Computed values

Crystal  Symmetry  Case  Theory  Remark  Result
FeV3Nb2  R-3m  +1.5% biaxial strain in the (0001) plane  HSE06  -  lowest Γ-point phonon frequency excluding acoustic modes (imaginary reported as negative) 119.5 cm-1
Al2Ca3As4  C2/c  -  HSE06  -  lowest Γ-point phonon frequency excluding acoustic modes (imaginary reported as negative) 73.30 cm-1
Sb2S2Te  R-3m  -  rev-vdW-DF2  -  average volume per atom 26.9 Å³/atom
SnHfO4  I-4m2  +1.6% biaxial strain in the (110) plane, other dimensions held  GLLB-SC  -  calculated minimum direct band gap 5.776 eV
W3HfTa  I4mm  -  SevenNet-l3i5 (machine-learned potential)  -  formation energy from the elements -0.09 eV per atom
VHf3CN3  Pmmm  -  SCAN+rVV10  -  spin polarization near EF 29.74 %
ordered InP0.2As0.8  I-4m2  +1.2% biaxial strain in the (001) plane  SOGGA11  without LO-TO splitting  highest optical phonon frequency at Γ 289 cm-1
AlIn4As3Sb2  Imm2  -  PBEsol  -  formation energy from the elements -0.15 eV per atom